Q: What does DFT (LDA) give for TiSiN2O (P21) (+4.5% biaxial strain in the (001) plane)?
A: The theoretical minimum vertical band gap is 2.343 eV.